DFT results

We ran r2SCAN+rVV10 on the band of the bend of OH bonded to Si (one mode per cell) at the reacting site before the step Hf-O-H* + SiCl4 → Hf-O-SiCl3* + HCl (earlier: HfCl4 binds at O-H and loses Cl as HCl, then H2O replaces the grafted group's Cl with OH, releasing HCl (three times)) on hydroxylated (101) face of α-cristobalite SiO2 with 4.9 OH nm⁻² present as single silanols (in-plane cell area of 1.6 nm²) (remark: not checked against measurements) and found that its infrared intensity per cell for polarization perpendicular to the surface is 34 km/mol. When the band of the umbrella of CH3 bonded to C (mixed with the wag of CH2 bonded to C and N; one mode per cell) at the reacting site after the step Si-H* + Hf(NEtMe)4 → Si-NEtMe* + HfH(NEtMe)3 on (2×1)-reconstructed Si(100) surface with each dimer atom capped by a single H (in-plane cell area of 1.2 nm²) is calculated with PBEsol (remark: not checked against measurements; the product may have lower forms), the infrared intensity per cell for polarization perpendicular to the surface is 13 km/mol. When the band of the rock of CH3 bonded to N (the 2nd highest in wavenumber of 3 such; 6 modes per cell) at the reacting site after the step Hf(NEtMe)4 → Hf(NEtMe)3* + NEtMe* on clean (0001) surface of the β polymorph of Si3N4 (in-plane cell area of 1.5 nm²) is calculated with rev-vdW-DF2 (remark: not checked against measurements; the product may have lower forms), the infrared intensity per cell for polarization perpendicular to the surface is 4.6 km/mol.